At the HSE06 hybrid DFT level, Al_Si–Ni_i in Si (silicon) (charge 0, spin 1/2, about Cs symmetry, nucleus: Si with 4 Si at 2.34 to 2.36 Å, 4.51 Å from the atom with the most spin, mean of 2 alike) (remark: the isotropic part lacks core polarization) shows an isotropic hyperfine constant a(²⁹Si) of -16.4 MHz and an axial spin-dipolar term b of the ²⁹Si A-tensor (A∥ = a_iso + 2b) of -3.02 MHz. At the DD-PBE0 on HSE06 geometries level, the point defect Al_Si in α-quartz silicon dioxide (charge 0, spin 1/2, about C1 symmetry, nucleus: Si with 4 O at 1.60 to 1.62 Å, 3.99 Å from the atom with the most spin) (remark: HSE06, which gave the structure, may spread the hole too far; the isotropic part lacks core polarization) shows an isotropic hyperfine constant a(²⁹Si) of 2.19 MHz and an axial spin-dipolar term b of the ²⁹Si A-tensor (A∥ = a_iso + 2b) of -0.47 MHz. At the PBEsol on HSE06 geometries level, the point defect C_i in beta-silicon carbide (3C polytype, charge 0, spin 1, about D2d symmetry, nucleus: Si with 4 C at 1.88 to 1.90 Å, 3.46 Å from the atom with the most spin, mean of 8 alike) (remark: not a gapped ground state in this method; the isotropic part lacks core polarization) shows an isotropic hyperfine constant a(²⁹Si) of -1.56 MHz and an axial spin-dipolar term b of the ²⁹Si A-tensor (A∥ = a_iso + 2b) of -0.23 MHz. At the DD-PBE0 on HSE06 geometries level, C on N's site next to a vacancy of N in beta-Si3N4 in P63/m (charge +1, spin 1/2, on the N site with 3 Si at a mean 1.74 Å and the N site with 3 Si at a mean 1.74 Å, about C1 symmetry, nucleus: Si with 3 N at 1.73 to 1.75 Å and 1 C at 1.82 Å, 1.82 Å from the atom with the most spin) (remark: this charge is never the stable one; the isotropic part lacks core polarization) shows an isotropic hyperfine constant a(²⁹Si) of 35.2 MHz and an axial spin-dipolar term b of the ²⁹Si A-tensor (A∥ = a_iso + 2b) of -1.07 MHz.